Calculated properties

We ran r²SCAN on CsScS2 [P-3m1] and found that its formation energy from the elements is -1.9 eV atom⁻¹.
We ran HSE06 on monoclinic ordered BeHg0.5Zn0.5S2 [Cm, monoclinic] and found that its computed minimum direct band gap is 2.826 eV.
We ran r²SCAN on Sr2ZnAl6 [C2/m] and found that its density ρ is 3.436 g/cm3, its mean NN distance is 2.800 angstrom, its lattice constant a is 10.22 angstrom, its lattice parameter b is 6.040 angstrom, its unit-cell edge length c is 6.465 angstrom and its interaxial angle β in the conventional cell is 103.0 degrees.
When tetragonal LaRu2In2B [P4/mmm, tetragonal] is calculated with HSE06, the single-crystal elastic constant C33 is 212.5 GPa, the single-crystal elastic constant C44 is 76.09 GPa, the VRH Poisson's ratio is 0.225, the polycrystalline longitudinal sound velocity is 5.403 km/s, the isotropic aggregate V_S is 3.219 km/s and the Debye temperature from elastic wave velocities is 400.9 K.
When cubic Al3BN4 [P-43m, cubic] is calculated with DD-RSH-CAM, the computed bandgap is 5.6 eV.
We ran PBEsol on monoclinic ordered Ge0.5Si1.5C3 [Cm, monoclinic] (at 15 GPa) and found that its computed bandgap is 0.0 eV.
We ran r²SCAN on rhombohedral Y2CO [R-3m, rhombohedral] and found that its cell volume per atom is 15 Å³ per atom.
We ran PBEsol on V3Mo5 [P4/mmm] (at 12 GPa) (remark: without LO-TO splitting) and found that its highest phonon wavenumber at q = 0 (without LO–TO splitting) is 329 1/cm.